Within SevenNet-l3i5 (machine-learned potential), Ba2IrO6 (Fm-3m) is found to have a lowest optical phonon at the zone centre (negative if imaginary) of -62.97 cm⁻¹.

Within MACE-MPA-0 (machine-learned potential), magnesium titanium trioxide (P-1) is found to have a lowest optical phonon at the zone centre (negative if imaginary) of 136.4 cm⁻¹.

Within DFT-PBEsol, VMoAs4 (Cm) is found to have a lowest optical phonon at the zone centre (negative if imaginary) of 131.7 cm⁻¹.

Within DFT-PBEsol, MgYPt2 (P4/mmm) is found to have a lowest optical phonon at the zone centre (negative if imaginary) of 95.91 cm⁻¹.

Within DFT-PBEsol, MgPb2SSe2 (Imm2) is found to have a lowest optical phonon at the zone centre (negative if imaginary) of 39.97 cm⁻¹.

Within DFT-PBEsol, K2SbBr5 (C2) is found to have a lowest optical phonon at the zone centre (negative if imaginary) of 11.24 cm⁻¹.

Within DFT-PBEsol, CaNi4Si2 (P42/mnm) is found to have a lowest optical phonon at the zone centre (negative if imaginary) of 132.8 cm⁻¹.

Ga2TeS (C2/m) was studied in rVV10, where its lowest optical phonon at the zone centre (negative if imaginary) equals 52.03 cm⁻¹.

ZrSe2Br2 (P-1) was studied in PET-MAD-S 1.6+D3(BJ) (machine-learned potential), where its lowest optical phonon at the zone centre (negative if imaginary) equals 55.21 cm⁻¹.

Within SevenNet-l3i5 (machine-learned potential), La3Pd (Pnma) is found to have a lowest optical phonon at the zone centre (negative if imaginary) of 28.66 cm⁻¹.

Ga5P2Sb3 (Imm2) was studied in DFT-PBEsol, where its lowest optical phonon at the zone centre (negative if imaginary) equals 48.58 cm⁻¹.

Within DFT (LDA), Hf2SiAsTe2 (P-4m2) is found to have a lowest optical phonon at the zone centre (negative if imaginary) of 63.33 cm⁻¹.

YSc2PtGa3Ge2 (Amm2) was studied in SevenNet-0 (machine-learned potential), where its lowest optical phonon at the zone centre (negative if imaginary) equals 65.55 cm⁻¹.

WRhPt (I4mm) was studied in DFT-PBEsol, where its lowest optical phonon at the zone centre (negative if imaginary) equals 113.6 cm⁻¹.

Ta6V7 (R-3m) was studied in PET-OMat-S (machine-learned potential), where its lowest optical phonon at the zone centre (negative if imaginary) equals 70.29 cm⁻¹.

VCu3O6 (Cmc21) was studied in DFT-PBEsol, where its lowest optical phonon at the zone centre (negative if imaginary) equals 51.66 cm⁻¹.